DFT results

Compound & Symmetry & Case & Method & Remark & Result \\
\hline
InBAs$_{2}$ (11$\bar{2}$0) & R3m & film thickness 5.7 Å & revPBE+D3(BJ) & - & calculated band-gap energy 0.2 eV \\
ordered MoSe$_{0.5}$Te$_{1.5}$ & Pm & ultrathin sheet, 2L & DFT-LDA & doubtful & electron work function 4.7 eV \\